DFT results

Sr2ZnRhO5 (No. 36) | r2SCAN | average volume of strontium atoms by Bader partitioning 15.6 Å^3 | average volume of zinc atoms by Bader partitioning 10.4 Å^3 | average volume of rhodium atoms by Bader partitioning 11.8 Å^3 | average volume of oxygen atoms by Bader partitioning 12.8 Å^3
RbSnS4 (P21/c) | r2SCAN+rVV10 | average volume of rubidium atoms by Bader partitioning 28.8 Å^3 | average volume of tin atoms by Bader partitioning 16.0 Å^3 | average volume of sulfur atoms by Bader partitioning 29.9 Å^3
C7H8S3 (P212121) | r2SCAN+rVV10 | average volume of carbon atoms by Bader partitioning 10.0 Å^3 | average volume of hydrogen atoms by Bader partitioning 6.2 Å^3 | average volume of sulfur atoms by Bader partitioning 25.6 Å^3
dipalladium trioxide (No. 65) | r2SCAN | average volume of palladium atoms by Bader partitioning 13.0 Å^3 | average volume of oxygen atoms by Bader partitioning 10.2 Å^3